Calculated properties

Q: What does PBEsol give for trigonal NiTiB (P-3m1) (on the lattice of TiAuB)?
A: The electronic density of states near the Fermi level (within about 0.2 eV) is 0.671 states/eV per atom.

Q: What does rVV10 give for hexagonal Ni7V (P-6m2) (remark: doubtful: the average over energy may be far from the value at the Fermi level itself, and can even change the other way)?
A: The electronic density of states near the Fermi level (within about 0.2 eV) is 1.571 states/eV per atom.

Task: estimate the PBEsol result for tetragonal CoRuSi (P4/nmm).
Answer: electronic density of states near the Fermi level (within about 0.2 eV) 1.264 states/eV per atom, spin polarization P close to the Fermi level -2.50 % and maximum spin magnetic moment on a single atom 0.274 μ_B

Task: estimate the HSE06 result for tetragonal ZrTe3 (zirconium tritelluride) (P4/mmm) (remark: doubtful).
Answer: electronic density of states near the Fermi level (within about 0.2 eV) 0.759 states/eV per atom and ⟨v_F⟩ 5.980 10⁵ m/s

Q: What does HSE06 give for orthorhombic WV2Si6 (C222)?
A: The electronic density of states near the Fermi level (within about 0.2 eV) is 0.252 states/eV per atom, the G_H is 178.0 GPa, the Young's modulus E in the Hill approximation is 417.8 GPa, the Poisson's ratio (Hill) is 0.174, the v_L (polycrystal) is 8.270 km/s and the v_t (polycrystal) is 5.196 km/s.

Task: estimate the r2SCAN result for tetragonal GaHgSe2 (I4/mcm) (at 8 GPa).
Answer: electronic density of states near the Fermi level (within about 0.2 eV) 0.387 states/eV per atom

Q: What does LDA give for trigonal MoNa2F6 (P-31m) (-0.75% biaxial strain in the (10-10) plane)?
A: The electronic density of states near the Fermi level (within about 0.2 eV) is 0.865 states/eV per atom, the spin polarization P close to the Fermi level is 100 % and the maximum spin magnetic moment on a single atom is 1.609 μ_B.

Q: What does rev-vdW-DF2 give for SnPtS3Te (P3m1) (+0.8% uniaxial strain along [11-20])?
A: The electronic density of states near the Fermi level (within about 0.2 eV) is 0.392 states/eV per atom, the strain energy is 0.176 meV/atom and the uniaxial tensile stress (negative in compression) is 0.531 GPa.

Task: estimate the AM05 result for tetragonal RuCs2Cl5Br (I4mm) (+1.5% uniaxial strain along [100]).
Answer: electronic density of states near the Fermi level (within about 0.2 eV) 0.772 states/eV per atom, spin polarization P close to the Fermi level -99.99 % and maximum spin magnetic moment on a single atom 1.413 μ_B

Q: What does LDA give for cubic TaK2Br6 (Fm-3m) (+0.75% biaxial strain in the (001) plane)?
A: The electronic density of states near the Fermi level (within about 0.2 eV) is 0.933 states/eV per atom.

Task: estimate the r2SCAN result for tetragonal Ag2Pd5Se (I4mm).
Answer: electronic density of states near the Fermi level (within about 0.2 eV) 0.422 states/eV per atom, G_H 25.40 GPa, Young's modulus E in the Hill approximation 71.35 GPa, elastic stiffness c11 129.7 GPa, elastic stiffness c12 118.6 GPa and elastic stiffness c13 108.7 GPa

Task: estimate the PBEsol result for Sr2CaAl7 (P-4m2) (remark: doubtful).
Answer: electronic density of states near the Fermi level (within about 0.2 eV) 0.364 states/eV per atom

Q: What does PBEsol give for La4SnPTe2 (P2/m)?
A: The electronic density of states near the Fermi level (within about 0.2 eV) is 0.390 states/eV per atom, the G_H is 32.46 GPa, the Young's modulus E in the Hill approximation is 82.63 GPa, the Poisson's ratio (Hill) is 0.273, the v_L (polycrystal) is 4.059 km/s and the v_t (polycrystal) is 2.269 km/s.

Q: What does vdW-DF3-opt2 give for B2 GaCo (Pm-3m)?
A: The electronic density of states near the Fermi level (within about 0.2 eV) is 0.724 states/eV per atom and the ⟨v_F⟩ is 2.597 10⁵ m/s.

Task: estimate the PBEsol result for tetragonal CuFr2F5 (P4/mmm) (remark: doubtful: the average over energy may be far from the value at the Fermi level itself, and can even change the other way).
Answer: electronic density of states near the Fermi level (within about 0.2 eV) 0.478 states/eV per atom

Task: estimate the LDA result for orthorhombic Pt2Mo (Immm) (+2% biaxial strain in the (010) plane, other dimensions held).
Answer: electronic density of states near the Fermi level (within about 0.2 eV) 0.647 states/eV per atom and ⟨v_F⟩ 5.017 10⁵ m/s

Q: What does rev-vdW-DF2 give for SrCuGa (P63/mmc)?
A: The electronic density of states near the Fermi level (within about 0.2 eV) is 0.813 states/eV per atom.

Q: What does rev-vdW-DF2+SOC give for trigonal Pt2VS6 (P-3m1) (at 4 GPa)?
A: The electronic density of states near the Fermi level (within about 0.2 eV) is 0.297 states/eV per atom, the maximum spin magnetic moment on a single atom is 1.237 μ_B and the largest absolute orbital contribution to an atom's magnetic moment is 0.027 μ_B.

Task: estimate the HSE06 result for tetragonal Ni2Pd2CoFe5 (P4/mmm) (+1% biaxial strain in the (001) plane) (remark: doubtful: it relaxed to a cell whose proportions differ from the given one's by over 8%).
Answer: electronic density of states near the Fermi level (within about 0.2 eV) 0.283 states/eV per atom, spin polarization P close to the Fermi level -18.57 %, maximum spin magnetic moment on a single atom 3.545 μ_B, strain energy -1.738 meV/atom and mean in-plane stress σ_∥ (positive = tensile) -1.461 GPa

Task: estimate the SCAN result for ScTaRuIn (P4mm) (on the lattice of ScZrRuIn).
Answer: electronic density of states near the Fermi level (within about 0.2 eV) 1.010 states/eV per atom and ⟨v_F⟩ 2.172 10⁵ m/s

Q: What does r2SCAN give for MnCu3Te2Se2 (Cmm2)?
A: The electronic density of states near the Fermi level (within about 0.2 eV) is 0.597 states/eV per atom, the spin polarization P close to the Fermi level is 28.77 %, the G_H is 15.17 GPa, the Young's modulus E in the Hill approximation is 37.38 GPa, the maximum spin magnetic moment on a single atom is 3.512 μ_B and the Poisson's ratio (Hill) is 0.232.

Task: estimate the rVV10 result for TaTi2Se6 (C2/m).
Answer: electronic density of states near the Fermi level (within about 0.2 eV) 0.468 states/eV per atom

Task: estimate the SCAN result for tetragonal In8Ag (I4/mmm) (at 2 GPa).
Answer: electronic density of states near the Fermi level (within about 0.2 eV) 0.401 states/eV per atom

Q: What does AM05 give for orthorhombic Bi4AuPd5 (Immm) (+1.5% shear strain between [010] and [001])?
A: The electronic density of states near the Fermi level (within about 0.2 eV) is 0.459 states/eV per atom.

Q: What does optB88-vdW give for Cu3Au-type SnNi3 (+0.5% biaxial strain in the (001) plane) (remark: doubtful: the average over energy may be far from the value at the Fermi level itself, and can even change the other way)?
A: The electronic density of states near the Fermi level (within about 0.2 eV) is 0.736 states/eV per atom.

Q: What does M06-SX give for trigonal Al5CuAgIr (P3m1)?
A: The electronic density of states near the Fermi level (within about 0.2 eV) is 0.211 states/eV per atom.

Task: estimate the PBEsol result for orthorhombic PdY (Pnma).
Answer: electronic density of states near the Fermi level (within about 0.2 eV) 0.635 states/eV per atom, G_H 30.09 GPa, Young's modulus E in the Hill approximation 81.47 GPa, Poisson's ratio (Hill) 0.354, v_L (polycrystal) 4.199 km/s and v_t (polycrystal) 1.998 km/s

Q: What does HSE06 give for monoclinic Nb4Ti (C2/m) (-0.8% uniaxial strain along [100])?
A: The electronic density of states near the Fermi level (within about 0.2 eV) is 1.047 states/eV per atom, the strain energy is 0.669 meV/atom and the uniaxial tensile stress (negative in compression) is -1.259 GPa.

Q: What does r2SCAN give for Pt2Fe5Pd3 (P2/m) (on the lattice of Mn2Fe5Pd3)?
A: The electronic density of states near the Fermi level (within about 0.2 eV) is 0.611 states/eV per atom, the spin polarization P close to the Fermi level is -52.99 % and the maximum spin magnetic moment on a single atom is 3.208 μ_B.

Task: estimate the r2SCAN result for monoclinic Ni2Se3 (P2_1/m).
Answer: electronic density of states near the Fermi level (within about 0.2 eV) 0.689 states/eV per atom

Q: What does LDA give for tetragonal AlLaO (P4/nmm)?
A: The electronic density of states near the Fermi level (within about 0.2 eV) is 0.571 states/eV per atom.

Q: What does r2SCAN give for rock-salt cadmium(II) telluride (Fm-3m) (+0.75% biaxial strain in the (110) plane)?
A: The electronic density of states near the Fermi level (within about 0.2 eV) is 0.417 states/eV per atom, the ⟨v_F⟩ is 5.012 10⁵ m/s, the strain energy is 0.605 meV/atom and the mean in-plane stress σ_∥ (positive = tensile) is 0.626 GPa.